Calculated properties

1. AlSb (F-43m) with Ge on 6.25% of the Sb sites (1.1×10²¹ cm⁻³), periodic array of neutral dopants, at the undoped r2SCAN+rVV10 lattice, no spin-orbit coupling: TASK on r2SCAN geometries (remark: the same calculation in HSE06 missed its lab check) optical effective mass of holes m*_opt 0.434 mₑ, bare plasma energy 1.84 eV
2. antimony-doped 2H-WSe₂ (P63/mmc) at a doping level of 6.7×10²⁰ atoms/cm³ (2.08% Se-site substitution), layered bulk, periodic dopants (q = 0), undoped r2SCAN+rVV10 cell, w/o SOC: TASK on r2SCAN+rVV10 geometries (remark: the same calculation in HSE06 missed its lab check; the sampled k-points may miss some valleys) optical effective mass of holes m*_opt 0.907 mₑ, bare plasma energy 1.01 eV
3. crystalline BAs (F-43m) containing 3.12 Mg_B impurities per hundred B sites (1.1×10²¹ cm⁻³), neutral dopants arranged periodically, fixed undoped r2SCAN cell, without spin-orbit interaction: TASK on r2SCAN geometries (remark: the same calculation in HSE06 missed its lab check; the mass is rough, as the band is strongly mixed) optical effective mass of holes m*_opt 0.357 mₑ, bare plasma energy 2.10 eV